crystal	space group	functional	remark	minimum direct energy gap less the fundamental gap with the dielectric-dependent hybrid DD-r²SCANH [eV]
Ga2 O6 Sr3	I4/mmm	DD-r2SCANH with spin-orbit coupling	-	0.68
O24 Sm1 Y15	C2	DD-r2SCANH	4f levels left out	0.04